Task: estimate the PET-OMAD-S (machine-learned potential) result for IrAgCdSn (P21) (remark: without LO-TO splitting).
Answer: top optical phonon 237 cm-1

Q: What does GFN1-xTB (tight binding) give for GeSi3C (R3m) (remark: without LO-TO splitting)?
A: The top optical phonon is 669 cm-1.

Q: What does PBE give for HfO10Zr4 (I4/m) (under biaxial strain of +1% in the (100) plane) (remark: without LO-TO splitting)?
A: The top optical phonon is 630 cm-1.

Task: estimate the SevenNet-0 (machine-learned potential) result for Fe6NbSn6 (P6/mmm) (remark: without LO-TO splitting).
Answer: top optical phonon 263 cm-1